Calculated properties

* reaction Ru(acac)2(CO)2* → Ru(CH3C(O)CHC(CH2)O)(acac)(CO)2* + H* on Ru(0001) precovered with 5.0 H per nm², 1.59 nm² cell, acac: acetylacetonate: rev-vdW-DF2 (remark: this method missed its lab check on clean surfaces' barriers; the search may have missed a lower arrangement of the layer; any barrier to entering the layer is left out) energy of the activated complex relative to the reactant in the gas phase -2.67 eV